First-principles data

Cu6BaAs2 (P4/mmm) | r2SCAN, for the best-conducting or the mean polarisation (remark: above a zero of ε1 at 1.56 eV that is too damped to count) | ħω_p of the lowest plasmon (most conductive polarisation or polarisation average): 12.76 eV
SrTl7 (Fm-3m), wavelength: 532, thickness: 10 | PBEsol, for the best-conducting or the mean polarisation | ħω_p of the lowest plasmon (most conductive polarisation or polarisation average): 10.03 eV
CoScP (Pnma) | r2SCAN, for the best-conducting or the mean polarisation (remark: above a zero of ε1 at 0.29 eV that is too damped to count) | ħω_p of the lowest plasmon (most conductive polarisation or polarisation average): 19.63 eV
Li2SbBr4 (I4/mmm) | r2SCAN+rVV10, for the best-conducting or the mean polarisation | ħω_p of the lowest plasmon (most conductive polarisation or polarisation average): 2.62 eV
layered perovskite MoSr2O4 (I4/mmm) | r2SCAN, for the best-conducting or the mean polarisation | ħω_p of the lowest plasmon (most conductive polarisation or polarisation average): 0.97 eV
Tl3Sr (Fm-3m), wavelength: 532, thickness: 10 | PBEsol, for the best-conducting or the mean polarisation | ħω_p of the lowest plasmon (most conductive polarisation or polarisation average): 9.70 eV
ZnPt5As (P4/mmm) | r2SCAN, for the best-conducting or the mean polarisation | ħω_p of the lowest plasmon (most conductive polarisation or polarisation average): 21.39 eV
PtTe (R-3m) | r2SCAN+rVV10, for the best-conducting or the mean polarisation | ħω_p of the lowest plasmon (most conductive polarisation or polarisation average): 15.12 eV
Ca9P (P-3m1) | r2SCAN, for the best-conducting or the mean polarisation | ħω_p of the lowest plasmon (most conductive polarisation or polarisation average): 3.74 eV
AgS (P63/mmc) | r2SCAN, for the best-conducting or the mean polarisation | ħω_p of the lowest plasmon (most conductive polarisation or polarisation average): 1.66 eV
SnIn4 (R-3m), wavelength: 633, thickness: 10 | r2SCAN, for the best-conducting or the mean polarisation | ħω_p of the lowest plasmon (most conductive polarisation or polarisation average): 11.73 eV
BaYTe2 (P63/mmc), wavelength: 633, thickness: 200 | PBEsol, for the best-conducting or the mean polarisation | ħω_p of the lowest plasmon (most conductive polarisation or polarisation average): 10.78 eV
Sn2In2Sr (C2/m) | r2SCAN, for the best-conducting or the mean polarisation | ħω_p of the lowest plasmon (most conductive polarisation or polarisation average): 11.44 eV
Be2BaSiP (I4mm), wavelength: 800, thickness: 10 | PBEsol, for the best-conducting or the mean polarisation (remark: above a zero of ε1 at 1.69 eV that is too damped to count) | ħω_p of the lowest plasmon (most conductive polarisation or polarisation average): 12.00 eV
CuPtNb6 (Pm-3) | r2SCAN, for the best-conducting or the mean polarisation | ħω_p of the lowest plasmon (most conductive polarisation or polarisation average): 16.74 eV
ZnCu (P213), wavelength: 633, thickness: 10 | PBEsol, for the best-conducting or the mean polarisation | ħω_p of the lowest plasmon (most conductive polarisation or polarisation average): 12.50 eV
Heusler SnHfPd2 | r2SCAN, for the best-conducting or the mean polarisation | ħω_p of the lowest plasmon (most conductive polarisation or polarisation average): 13.28 eV
SrGa3Ge (I4mm), wavelength: 800, thickness: 10 | PBEsol, for the best-conducting or the mean polarisation | ħω_p of the lowest plasmon (most conductive polarisation or polarisation average): 12.72 eV
Y2Pt2In (P4/mbm) | r2SCAN, for the best-conducting or the mean polarisation | ħω_p of the lowest plasmon (most conductive polarisation or polarisation average): 12.95 eV
NiTiNa2H6 (P4/mmm), wavelength: 1064, thickness: 10 | PBEsol, for the best-conducting or the mean polarisation | ħω_p of the lowest plasmon (most conductive polarisation or polarisation average): 8.07 eV
IrO2 (P-3m1) | r2SCAN, for the best-conducting or the mean polarisation | ħω_p of the lowest plasmon (most conductive polarisation or polarisation average): 2.12 eV
In2Cd2Ba (I4/mmm) | r2SCAN, for the best-conducting or the mean polarisation | ħω_p of the lowest plasmon (most conductive polarisation or polarisation average): 9.04 eV
AcGeTe4 (Pmn21), wavelength: 633, thickness: 10 | r2SCAN+D4, for the best-conducting or the mean polarisation | ħω_p of the lowest plasmon (most conductive polarisation or polarisation average): 15.52 eV
In3Li2 (P4/m) | r2SCAN, for the best-conducting or the mean polarisation | ħω_p of the lowest plasmon (most conductive polarisation or polarisation average): 11.47 eV